Calculated properties

r²SCAN gives a Ga atom (bonded to 4 O; 3.74 Å from the defect) at an O vacancy (charge 0; the missing O was bonded to 1 In, 2 Ga and 1 Zn; nearest metals Zn at 1.5 Å, Ga at 1.7 Å, Ga at 2.3 Å, In at 2.4 Å and Ga at 3.7 Å) in amorphous InGaZnO4 with a low mass density of 5.53 g cm⁻³ (remark: such values missed their lab check; a learned potential made the glass) a ⁷¹Ga QCC (C_Q) of 21.0 MHz and a η_Q of 0.73.